Calculated properties

RPBE gives a three-coordinate Ge site (all three neighbors Si) close to the interface in SiO₂-covered unstrained Si₀.₇₅Ge₀.₂₅(001) (0.5 Å into the Si0.75Ge0.25 from interface 2, total charge 0, reaction: Ge• + HF → Ge-F + H) (remark: one path at one site in one model; the released atom ends up bonded, not free; the products have a lower arrangement; not checked against measurements) an E_FS − E(DB⁰) − E(HF, gas) of 0.37 eV.